- Pb₃ZnSTe₃ (R3m), lattice fixed to that of Hg₃ZnSTe₃: DFT-PBEsol average nearest-neighbor distance ⟨d_NN⟩ 2.578 Å, mean distance d_avg of the 4 nearest atoms from the Pb site 2.899 Å
- Al₃NbMo₄ (P4/mmm), (100) biaxial strain, ε_∥ = -1.5%, ε_⊥ = 0: DFT-r2SCAN average nearest-neighbor distance ⟨d_NN⟩ 2.609 Å, d_min(Al–first shell) 2.623 Å, d_max from Al to its first coordination shell 2.835 Å
- Pb₃Cd₂S₅ (R3m), lattice fixed to that of Pb₃Zn₂S₅: r²SCAN+rVV10 average nearest-neighbor distance ⟨d_NN⟩ 2.578 Å, mean distance d_avg of the 4 nearest atoms from the Cd site 2.503 Å
- Zn₃PbTe₄ (P4̄3m), lattice fixed to that of Cd₃PbTe₄: DFT-PBEsol average nearest-neighbor distance ⟨d_NN⟩ 2.859 Å, mean distance d_avg of the 4 nearest atoms from the Zn site 2.816 Å
- CaBi₂GeO₆ (R3), lattice fixed to that of CaBi₂NbO₆: DFT-r2SCAN average nearest-neighbor distance ⟨d_NN⟩ 2.063 Å, mean distance d_avg of the 3 nearest atoms from the Ge site 1.929 Å
- MgRhCo2C (P4/mmm), +2.25% biaxial strain in the (001) plane, other dimensions held: DFT-PBEsol average nearest-neighbor distance ⟨d_NN⟩ 2.092 Å, d_min(C–first shell) 1.917 Å, d_max from C to its first coordination shell 2.001 Å
- Zr₄Cu (C2/m), lattice fixed to that of Zr₄Ag: DFT-r2SCAN average nearest-neighbor distance ⟨d_NN⟩ 2.880 Å, mean distance d_avg of the 12 nearest atoms from the Cu site 3.087 Å
- PbGeP₂ (I4̄2d), lattice fixed to that of CdGeP₂: DFT-r2SCAN average nearest-neighbor distance ⟨d_NN⟩ 2.351 Å, mean distance d_avg of the 4 nearest atoms from the Pb site 2.700 Å
- Hf₂Cu₂PbSiAs₂ (P4̄m2), lattice fixed to that of Hf₂Cu₂GeSiAs₂: DFT-r2SCAN average nearest-neighbor distance ⟨d_NN⟩ 2.568 Å, mean distance d_avg of the 8 nearest atoms from the Pb site 2.750 Å
- Sr₂GeS₃ (C2/c), lattice fixed to that of Sr₂SnS₃: DFT-HSE06 average nearest-neighbor distance ⟨d_NN⟩ 2.769 Å, mean distance d_avg of the 6 nearest atoms from the Ge site 2.965 Å
- Au₅Ge (C2/m), lattice fixed to that of Pt₅Ge: DFT-PBEsol average nearest-neighbor distance ⟨d_NN⟩ 2.699 Å, mean first-shell distance ⟨R⟩ for the Au site 2.821 Å
- Al3Te2Se2 (C2/m), +1.5% biaxial strain in the (100) plane, other dimensions held: DFT-r2SCAN average nearest-neighbor distance ⟨d_NN⟩ 2.616 Å, d_min(Al–first shell) 2.539 Å, d_max from Al to its first coordination shell 2.990 Å
- Ti₁₅Al₆Bi₂As (Fmmm), lattice fixed to that of Ti₁₅In₆Bi₂As: DFT-r2SCAN average nearest-neighbor distance ⟨d_NN⟩ 2.861 Å, mean distance d_avg of the 12 nearest atoms from the Al site 2.910 Å
- CuTlSe₂ (P4̄m2), lattice fixed to that of CuTlS₂: DFT-r2SCAN average nearest-neighbor distance ⟨d_NN⟩ 2.374 Å, mean distance d_avg of the 4 nearest atoms from the Se site 2.446 Å
- EuNiSnGe₂ (I4mm), lattice fixed to that of CaNiSnGe₂: DFT-PBEsol average nearest-neighbor distance ⟨d_NN⟩ 2.550 Å, mean distance d_avg of the 17 nearest atoms from the Eu site 3.370 Å
- Y₃NiLiCuAl₃ (P6̄2c), (0001) biaxial strain, ε_∥ = +2.4%, ε_⊥ = 0: DFT-r2SCAN average nearest-neighbor distance ⟨d_NN⟩ 2.758 Å, d_min(Cu–first shell) 2.861 Å, d_max from Cu to its first coordination shell 2.997 Å
- SrCuF₆ (C2/m), lattice fixed to that of CaCuF₆: DFT-PBEsol average nearest-neighbor distance ⟨d_NN⟩ 1.915 Å, mean distance d_avg of the 10 nearest atoms from the Sr site 2.521 Å
- K₂AgAuSe₂ (P6̄m2), lattice fixed to that of K₂AgAuTe₂: DFT-r2SCAN average nearest-neighbor distance ⟨d_NN⟩ 3.048 Å, mean distance d_avg of the 3 nearest atoms from the Se site 2.741 Å
- Rb₂SiAsP (Ima2), lattice fixed to that of K₂SiAsP: DFT-HSE06 average nearest-neighbor distance ⟨d_NN⟩ 2.728 Å, mean distance d_avg of the 10 nearest atoms from the Rb site 3.527 Å
- TaZr2S2Se4 (P3m1), on the lattice of TaMo2S2Se4: r²SCAN+D3(BJ) average nearest-neighbor distance ⟨d_NN⟩ 2.564 Å, mean distance d_avg of the 6 nearest atoms from the Zr site 2.617 Å
- KNbO₃ (Pm3̄m), +3% uniaxial deformation along [001], cell otherwise fixed: DFT-HSE06 average nearest-neighbor distance ⟨d_NN⟩ 2.167 Å, d_min(K–first shell) 2.814 Å, d_max from K to its first coordination shell 2.857 Å
- FeIr3 (P63/mmc), on the lattice of WIr3: DFT-PBEsol average nearest-neighbor distance ⟨d_NN⟩ 2.690 Å, mean distance d_avg of the 12 nearest atoms from the Fe site 2.718 Å
- GdCu₂ (Imma), (001) biaxial strain, ε_∥ = +3%, ε_⊥ = 0: DFT-PBEsol average nearest-neighbor distance ⟨d_NN⟩ 2.668 Å, d_min(Cu–first shell) 2.509 Å, d_max from Cu to its first coordination shell 3.183 Å
- Cu₂CdSiSe₂Te₂ (C2), lattice fixed to that of Cu₂CdSiS₂Te₂: DFT-r2SCAN average nearest-neighbor distance ⟨d_NN⟩ 2.390 Å, mean distance d_avg of the 4 nearest atoms from the Se site 2.399 Å